{"compound": "In2SeS", "space_group": "P-6m2, No. 187", "method": "PBE+D3(BJ)", "remark": "without LO-TO splitting", "highest-frequency Γ mode without LO–TO splitting [1/cm]": 273}
{"compound": "TiZrBa2O6", "space_group": "Fm-3m, No. 225", "method": "DFT-PBEsol", "remark": "without LO-TO splitting", "highest-frequency Γ mode without LO–TO splitting [1/cm]": 780}